DFT results

a-InGaO (In:Ga = 2:1), O atom (of a hydroxyl; neighbours Ga at 1.86 Å (which has 5 O), In at 2.16 Å (5 O); H at 1.026 Å; 1.03 Å from the defect) at interstitial H (charge +1; as a hydroxyl; nearest metals In at 2.3 Å, Ga at 2.4 Å, Ga at 2.7 Å, In at 3.0 Å and In at 3.2 Å), smeared by 1 eV, energy axis anchored to the peak position measured for ZnO | r²SCAN with half a core hole (remark: not checked against measurements; a learned potential made the glass) | O K-edge XANES peak height (absolute cross section, peak 1 of 3): 0.57 Mb | σ_abs at O K-edge peak 2 of 3: 0.81 Mb | σ_abs at the 3rd of 3 O K-edge peaks: 1.25 Mb
a-InGaO (In:Ga = 1:2), O atom (of a hydroxyl; neighbours Ga at 1.90 Å (which has 4 O), Ga at 1.94 Å (4 O); H at 0.979 Å; 0.98 Å from the defect) at interstitial H (charge +1; as a hydroxyl; nearest metals Ga at 2.4 Å, Ga at 2.4 Å, Ga at 3.0 Å, Ga at 3.1 Å and In at 3.4 Å), smeared by 1 eV, energy axis anchored to the peak position measured for ZnO | r²SCAN with a full core hole (remark: not checked against measurements; a learned potential made the glass) | O K-edge XANES peak height (absolute cross section, peak 1 of 2): 1.85 Mb | σ_abs at O K-edge peak 2 of 2: 0.46 Mb
amorphous InGaZnO_x (In/Ga/Zn molar ratio 3/2/1), O atom (neighbours Ga at 1.84 Å (which has 4 O), In at 2.12 Å (5 O), In at 2.21 Å (6 O); 2.47 Å from the defect) at an O vacancy (charge 0; the missing O was bonded to 2 In and 2 Ga; nearest metals Ga at 1.7 Å, Ga at 1.8 Å, In at 2.0 Å, In at 2.4 Å and In at 3.5 Å), smeared by 1 eV, energy axis anchored to the peak position measured for ZnO | r²SCAN with a full core hole (remark: not checked against measurements; a learned potential made the glass; includes a lasting rearrangement of the glass) | O K-edge XANES peak height (absolute cross section, peak 1 of 2): 1.15 Mb | σ_abs at O K-edge peak 2 of 2: 0.78 Mb
a-InZnO (In:Zn = 1:5), O atom (neighbours Zn at 1.89 Å (which has 4 O), Zn at 1.95 Å (4 O), Zn at 1.98 Å (4 O), Zn at 2.05 Å (4 O); 3.9 Å from the defect) at an O vacancy (charge +2; the missing O was bonded to 2 In and 2 Zn; nearest metals In at 2.2 Å, Zn at 2.2 Å, In at 2.4 Å, Zn at 2.5 Å and Zn at 3.2 Å), smeared by 1 eV, energy axis anchored to the peak position measured for ZnO | LAK with a full core hole on r²SCAN geometries (remark: not checked against measurements; a learned potential made the glass; the structure isn't a minimum in HSE06) | O K-edge XANES peak height (absolute cross section, peak 1 of 2): 1.15 Mb | σ_abs at O K-edge peak 2 of 2: 0.40 Mb
amorphous InGaZnO₄ quenched at 270 K/ps, O atom (neighbours Ga at 1.81 Å (which has 4 O), Zn at 1.95 Å (5 O), In at 2.14 Å (5 O)), quenched sample no. 6, free of defects, convolved with a 1 eV broadening function, energies calibrated on the observed peak of ZnO | LAK with a full core hole on r²SCAN geometries (remark: not checked against measurements; a learned potential made the glass) | O K-edge XANES peak height (absolute cross section, peak 1 of 2): 0.77 Mb | σ_abs at O K-edge peak 2 of 2: 0.77 Mb
amorphous Ga-Zn oxide (Ga:Zn = 1:5), O atom (neighbours Ga at 1.85 Å (which has 4 O), Zn at 1.91 Å (4 O), Zn at 2.04 Å (4 O), Zn at 2.09 Å (4 O)), defect-free, quenched sample 5, 1 eV broadening, energy scale calibrated to ZnO's measured peak | LAK with a full core hole on r²SCAN geometries (remark: not checked against measurements; a learned potential made the glass) | O K-edge XANES peak height (absolute cross section, peak 1 of 2): 1.03 Mb | σ_abs at O K-edge peak 2 of 2: 1.04 Mb
a-GaZnO (Ga:Zn = 1:2), O atom (neighbours Zn at 1.95 Å (which has 3 O), Zn at 1.96 Å (4 O), Zn at 1.98 Å (5 O), Zn at 1.99 Å (4 O); 2.65 Å from the defect) at an O vacancy (charge 0; the missing O was bonded to 1 Ga and 3 Zn; nearest metals Zn at 1.4 Å, Ga at 1.7 Å, Zn at 1.9 Å, Zn at 2.4 Å and Zn at 3.4 Å), smeared by 1 eV, energy axis anchored to the peak position measured for ZnO | r²SCAN with a full core hole (remark: not checked against measurements; a learned potential made the glass) | O K-edge XANES peak height (absolute cross section, peak 1 of 3): 0.79 Mb | σ_abs at O K-edge peak 2 of 3: 1.05 Mb | σ_abs at the 3rd of 3 O K-edge peaks: 0.48 Mb
amorphous InGaZnO_x (In/Ga/Zn molar ratio 1/1/4), O atom (neighbours Zn at 1.93 Å (which has 4 O), Zn at 1.97 Å (4 O), Zn at 2.01 Å (5 O), Zn at 2.01 Å (4 O)), quenched sample no. 5, free of defects, convolved with a 1 eV broadening function, energies calibrated on the observed peak of ZnO | LAK with a full core hole on r²SCAN geometries (remark: not checked against measurements; a learned potential made the glass) | O K-edge XANES peak height (absolute cross section, peak 1 of 3): 0.73 Mb | σ_abs at O K-edge peak 2 of 3: 0.75 Mb | σ_abs at the 3rd of 3 O K-edge peaks: 0.77 Mb
amorphous InGaZnO_x (In/Ga/Zn molar ratio 2/1/3), O atom (of a hydroxyl; neighbours Zn at 1.99 Å (which has 4 O), Zn at 2.13 Å (4 O), Zn at 2.16 Å (5 O); H at 0.987 Å; 0.99 Å from the defect) at interstitial H (charge +1; as a hydroxyl; nearest metals Zn at 2.3 Å, Zn at 2.5 Å, Zn at 2.5 Å, Zn at 2.6 Å and Ga at 2.8 Å), smeared by 1 eV, energy axis anchored to the peak position measured for ZnO | r²SCAN with a full core hole (remark: not checked against measurements; a learned potential made the glass) | O K-edge XANES peak height (absolute cross section, peak 1 of 2): 1.28 Mb | σ_abs at O K-edge peak 2 of 2: 1.22 Mb
a-InGaO (In:Ga = 1:5), O atom (neighbours Ga at 1.85 Å (which has 4 O), Ga at 1.97 Å (5 O), In at 2.07 Å (4 O)), quenched sample no. 7, free of defects, convolved with a 1 eV broadening function, energies calibrated on the observed peak of ZnO | r²SCAN with a full core hole (remark: not checked against measurements; a learned potential made the glass) | O K-edge XANES peak height (absolute cross section, peak 1 of 2): 1.20 Mb | σ_abs at O K-edge peak 2 of 2: 0.81 Mb
amorphous InGaZnO_x (In/Ga/Zn molar ratio 3/1/1), O atom (neighbours Zn at 1.98 Å (which has 5 O), Zn at 2.08 Å (6 O), In at 2.14 Å (5 O), In at 2.18 Å (5 O)), quenched sample no. 8, free of defects, convolved with a 1 eV broadening function, energies calibrated on the observed peak of ZnO | r²SCAN with half a core hole (remark: not checked against measurements; a learned potential made the glass) | O K-edge XANES peak height (absolute cross section, peak 1 of 4): 0.81 Mb | σ_abs at O K-edge peak 2 of 4: 0.98 Mb | σ_abs at the 3rd of 4 O K-edge peaks: 0.69 Mb | photoabsorption cross-section σ at O K-edge peak 4 of 4: 0.41 Mb
amorphous InGaZnO_x (In/Ga/Zn molar ratio 10/1/1), O atom (neighbours Ga at 1.91 Å (which has 4 O), In at 2.11 Å (5 O), In at 2.26 Å (6 O), In at 2.30 Å (6 O)), quenched sample no. 6, free of defects, convolved with a 1 eV broadening function, energies calibrated on the observed peak of ZnO | r²SCAN with half a core hole (remark: not checked against measurements; a learned potential made the glass) | O K-edge XANES peak height (absolute cross section, peak 1 of 2): 1.31 Mb | σ_abs at O K-edge peak 2 of 2: 0.94 Mb
a-GaZnO (Ga:Zn = 1:1), O atom (of a hydroxyl; neighbours Ga at 1.87 Å (which has 4 O), Ga at 2.06 Å (5 O); H at 0.972 Å; 0.97 Å from the defect) at interstitial H (charge +1; as a hydroxyl; nearest metals Ga at 2.4 Å, Ga at 2.4 Å, Ga at 2.9 Å, Ga at 3.1 Å and Ga at 3.7 Å), smeared by 1 eV, energy axis anchored to the peak position measured for ZnO | r²SCAN with a full core hole (remark: not checked against measurements; a learned potential made the glass) | O K-edge XANES peak height (absolute cross section, peak 1 of 2): 1.62 Mb | σ_abs at O K-edge peak 2 of 2: 0.54 Mb
amorphous In2O3, O atom (neighbours In at 2.09 Å (which has 6 O), In at 2.16 Å (5 O), In at 2.19 Å (5 O), In at 2.26 Å (6 O)), defect-free, quenched sample 7, 1 eV broadening, energy scale calibrated to ZnO's measured peak | r²SCAN with a full core hole (remark: not checked against measurements; a learned potential made the glass) | O K-edge XANES peak height (absolute cross section, peak 1 of 2): 1.15 Mb | σ_abs at O K-edge peak 2 of 2: 0.79 Mb
amorphous Ga-Zn oxide (Ga:Zn = 2:1), O atom (neighbours Ga at 1.84 Å (which has 4 O), Ga at 1.86 Å (4 O), Zn at 1.96 Å (4 O)), defect-free, quenched sample 5, 1 eV broadening, energy scale calibrated to ZnO's measured peak | r²SCAN with a full core hole (remark: not checked against measurements; a learned potential made the glass) | O K-edge XANES peak height (absolute cross section, peak 1 of 2): 1.04 Mb | σ_abs at O K-edge peak 2 of 2: 1.12 Mb
amorphous InGaZnO_x (In/Ga/Zn molar ratio 1/4/1), O atom (neighbours Ga at 1.82 Å (which has 4 O), Ga at 1.98 Å (5 O), In at 2.22 Å (5 O)), quenched sample no. 7, free of defects, convolved with a 1 eV broadening function, energies calibrated on the observed peak of ZnO | r²SCAN with half a core hole (remark: not checked against measurements; a learned potential made the glass) | O K-edge XANES peak height (absolute cross section, peak 1 of 3): 1.06 Mb | σ_abs at O K-edge peak 2 of 3: 0.89 Mb | σ_abs at the 3rd of 3 O K-edge peaks: 0.57 Mb
a-InZnO (In:Zn = 1:3), O atom (neighbours In at 2.03 Å (which has 6 O), In at 2.07 Å (5 O), In at 2.10 Å (6 O)), quenched sample no. 7, free of defects, convolved with a 1 eV broadening function, energies calibrated on the observed peak of ZnO | r²SCAN with half a core hole (remark: not checked against measurements; a learned potential made the glass) | O K-edge XANES peak height (absolute cross section, peak 1 of 3): 0.88 Mb | σ_abs at O K-edge peak 2 of 3: 1.17 Mb | σ_abs at the 3rd of 3 O K-edge peaks: 0.44 Mb
amorphous In-Ga-Zn oxide (In:Ga:Zn = 2:1:2), O atom (neighbours Zn at 1.99 Å (which has 4 O), In at 2.06 Å (5 O), In at 2.14 Å (6 O)), defect-free, quenched sample 4, 1 eV broadening, energy scale calibrated to ZnO's measured peak | r²SCAN with a full core hole (remark: not checked against measurements; a learned potential made the glass) | O K-edge XANES peak height (absolute cross section, peak 1 of 4): 0.90 Mb | σ_abs at O K-edge peak 2 of 4: 0.78 Mb | σ_abs at the 3rd of 4 O K-edge peaks: 0.63 Mb | photoabsorption cross-section σ at O K-edge peak 4 of 4: 0.46 Mb
amorphous InGaZnO_x (In/Ga/Zn molar ratio 1/1/2), O atom (neighbours Ga at 1.82 Å (which has 4 O), Zn at 2.06 Å (4 O), Zn at 2.06 Å (4 O), Zn at 2.07 Å (4 O)), quenched sample no. 7, free of defects, convolved with a 1 eV broadening function, energies calibrated on the observed peak of ZnO | r²SCAN with half a core hole (remark: not checked against measurements; a learned potential made the glass) | O K-edge XANES peak height (absolute cross section, peak 1 of 4): 1.12 Mb | σ_abs at O K-edge peak 2 of 4: 0.92 Mb | σ_abs at the 3rd of 4 O K-edge peaks: 0.88 Mb | photoabsorption cross-section σ at O K-edge peak 4 of 4: 0.59 Mb
amorphous InGaZnO_x (In/Ga/Zn molar ratio 2/3/1), O atom (neighbours Ga at 1.86 Å (which has 4 O), Zn at 2.15 Å (5 O), In at 2.19 Å (5 O), In at 2.23 Å (6 O); 3.33 Å from the defect) at an O vacancy (charge 0; the missing O was bonded to 2 In and 2 Ga; nearest metals Ga at 1.7 Å, In at 1.9 Å, Ga at 2.6 Å, In at 2.7 Å and Ga at 3.6 Å), smeared by 1 eV, energy axis anchored to the peak position measured for ZnO | r²SCAN with half a core hole (remark: not checked against measurements; a learned potential made the glass) | O K-edge XANES peak height (absolute cross section, peak 1 of 3): 1.12 Mb | σ_abs at O K-edge peak 2 of 3: 0.78 Mb | σ_abs at the 3rd of 3 O K-edge peaks: 0.47 Mb
a-GaZnO (Ga:Zn = 5:1), O atom (neighbours Ga at 1.85 Å (which has 4 O), Ga at 1.89 Å (5 O), Ga at 2.06 Å (6 O)), quenched sample no. 6, free of defects, convolved with a 1 eV broadening function, energies calibrated on the observed peak of ZnO | r²SCAN with half a core hole (remark: not checked against measurements; a learned potential made the glass) | O K-edge XANES peak height (absolute cross section, peak 1 of 4): 1.10 Mb | σ_abs at O K-edge peak 2 of 4: 1.09 Mb | σ_abs at the 3rd of 4 O K-edge peaks: 0.77 Mb | photoabsorption cross-section σ at O K-edge peak 4 of 4: 0.72 Mb
amorphous form of Ga₂O₃, O atom (neighbours Ga at 1.91 Å (which has 5 O), Ga at 1.92 Å (4 O), Ga at 1.96 Å (4 O); 2.16 Å from the defect) at an O vacancy (charge +2; the missing O was bonded to 3 Ga; nearest metals Ga at 1.9 Å, Ga at 2.4 Å, Ga at 2.7 Å, Ga at 3.0 Å and Ga at 3.2 Å), smeared by 1 eV, energy axis anchored to the peak position measured for ZnO | LAK with a full core hole on r²SCAN geometries (remark: not checked against measurements; a learned potential made the glass) | O K-edge XANES peak height (absolute cross section, peak 1 of 3): 1.39 Mb | σ_abs at O K-edge peak 2 of 3: 0.85 Mb | σ_abs at the 3rd of 3 O K-edge peaks: 0.45 Mb
amorphous InGaZnO_x (In/Ga/Zn molar ratio 5/1/6), O atom (neighbours Zn at 2.01 Å (which has 4 O), Zn at 2.03 Å (4 O), In at 2.04 Å (5 O), In at 2.18 Å (6 O)), quenched sample no. 7, free of defects, convolved with a 1 eV broadening function, energies calibrated on the observed peak of ZnO | LAK with a full core hole on r²SCAN geometries (remark: not checked against measurements; a learned potential made the glass) | O K-edge XANES peak height (absolute cross section, peak 1 of 3): 0.99 Mb | σ_abs at O K-edge peak 2 of 3: 0.65 Mb | σ_abs at the 3rd of 3 O K-edge peaks: 0.47 Mb
amorphous In-Zn oxide (In:Zn = 1:2), O atom (neighbours Zn at 1.92 Å (which has 4 O), Zn at 1.98 Å (4 O), Zn at 1.98 Å (4 O), Zn at 1.99 Å (4 O)), defect-free, quenched sample 7, rearranged to a lower form, 1 eV broadening, energy scale calibrated to ZnO's measured peak | LAK with a full core hole on r²SCAN geometries (remark: not checked against measurements; a learned potential made the glass) | O K-edge XANES peak height (absolute cross section, peak 1 of 4): 1.31 Mb | σ_abs at O K-edge peak 2 of 4: 0.62 Mb | σ_abs at the 3rd of 4 O K-edge peaks: 0.54 Mb | photoabsorption cross-section σ at O K-edge peak 4 of 4: 0.46 Mb
amorphous InGaZnO_x (In/Ga/Zn molar ratio 1/3/2), O atom (neighbours Ga at 1.83 Å (which has 4 O), Ga at 1.85 Å (4 O), Zn at 1.96 Å (4 O)), quenched sample no. 7, free of defects, convolved with a 1 eV broadening function, energies calibrated on the observed peak of ZnO | r²SCAN with a full core hole (remark: not checked against measurements; a learned potential made the glass) | O K-edge XANES peak height (absolute cross section, peak 1 of 2): 1.29 Mb | σ_abs at O K-edge peak 2 of 2: 0.92 Mb
a-InZnO (In:Zn = 1:1), O atom (neighbours Zn at 2.03 Å (which has 4 O), Zn at 2.03 Å (4 O), In at 2.12 Å (5 O), In at 2.21 Å (5 O)), quenched sample no. 7, free of defects, convolved with a 1 eV broadening function, energies calibrated on the observed peak of ZnO | r²SCAN with a full core hole (remark: not checked against measurements; a learned potential made the glass) | O K-edge XANES peak height (absolute cross section, peak 1 of 4): 0.74 Mb | σ_abs at O K-edge peak 2 of 4: 0.85 Mb | σ_abs at the 3rd of 4 O K-edge peaks: 0.84 Mb | photoabsorption cross-section σ at O K-edge peak 4 of 4: 0.39 Mb
amorphous In-Zn oxide (In:Zn = 2:1), O atom (of a hydroxyl; neighbours Zn at 2.13 Å (which has 5 O), In at 2.17 Å (6 O), In at 2.27 Å (6 O); H at 0.978 Å; 0.98 Å from the defect) at interstitial H (charge +1; as a hydroxyl; nearest metals Zn at 2.4 Å, In at 2.5 Å, Zn at 2.5 Å, In at 2.9 Å and Zn at 3.1 Å), 1 eV broadening, energy scale calibrated to ZnO's measured peak | r²SCAN with half a core hole (remark: not checked against measurements; a learned potential made the glass) | O K-edge XANES peak height (absolute cross section, peak 1 of 2): 0.89 Mb | σ_abs at O K-edge peak 2 of 2: 1.29 Mb
amorphous InGaZnO_x (In/Ga/Zn molar ratio 1/2/1), O atom (neighbours Ga at 1.82 Å (which has 4 O), Ga at 1.88 Å (4 O), Zn at 2.03 Å (5 O); 3.13 Å from the defect) at an O vacancy (charge 0; the missing O was bonded to 2 Ga and 1 Zn; nearest metals Ga at 1.6 Å, Ga at 1.9 Å, Zn at 2.6 Å, Ga at 3.0 Å and Ga at 3.1 Å), smeared by 1 eV, energy axis anchored to the peak position measured for ZnO | r²SCAN with a full core hole (remark: not checked against measurements; a learned potential made the glass) | O K-edge XANES peak height (absolute cross section, peak 1 of 2): 0.90 Mb | σ_abs at O K-edge peak 2 of 2: 0.93 Mb
amorphous InGaZnO_x (In/Ga/Zn molar ratio 4/1/1), O atom (neighbours Zn at 1.90 Å (which has 4 O), Zn at 1.94 Å (4 O), In at 2.07 Å (5 O)), quenched sample no. 6, free of defects, convolved with a 1 eV broadening function, energies calibrated on the observed peak of ZnO | r²SCAN with a full core hole (remark: not checked against measurements; a learned potential made the glass) | O K-edge XANES peak height (absolute cross section, peak 1 of 3): 0.88 Mb | σ_abs at O K-edge peak 2 of 3: 0.88 Mb | σ_abs at the 3rd of 3 O K-edge peaks: 0.47 Mb
a-InGaO (In:Ga = 1:1), O atom (neighbours Ga at 1.89 Å (which has 5 O), In at 2.16 Å (6 O), In at 2.20 Å (6 O), In at 2.37 Å (5 O)), quenched sample no. 8, free of defects, convolved with a 1 eV broadening function, energies calibrated on the observed peak of ZnO | r²SCAN with half a core hole (remark: not checked against measurements; a learned potential made the glass) | O K-edge XANES peak height (absolute cross section, peak 1 of 2): 1.15 Mb | σ_abs at O K-edge peak 2 of 2: 1.00 Mb